Calculated properties

otherwise H-terminated Si(110), reaction SiH2CH3* + H* → SiH2* + CH4(g) (elimination from an adsorbed fragment; the group's CH3 leaves with the other site's H) at two bonded surface atoms (Si-SiH2CH3 and Si-H), simulation cell of area 1.25 nm² / HSE06-D3(BJ)//r²SCAN+rVV10 (remark: not checked against measurements; the path's product lies well above the lowest) / reverse barrier from the adsorbed products: 0.59 eV